Simulation summary

Task: estimate the DFT (PBEsol) result for C2Hf3N2Zr (P4mm).
Answer: 300 K lattice-scattering resistivity in the basal plane 9.851 μΩ·cm, 300 K lattice-scattering resistivity along c 26.77 μΩ·cm, electron-phonon coupling strength λ 0.354 and mean free path of electrons at 300 K 12.19 nm

Task: estimate the DFT-LDA result for TiIrCu2 (P4/mmm).
Answer: E_form -0.31 eV atom⁻¹